Calculated properties

GGA-PBEsol run on Au3In2Bi (C2/m) finished: mean distance from the Bi site to its 8 nearest neighbours = 2.980 Å